## Ag2CuTaTe4 [No. 111]
r2SCAN+rVV10 results
formation energy: -0.25 eV per atom

## Ti3Mo3Al2 [No. 155]
r2SCAN+rVV10 results
formation energy: -0.28 eV per atom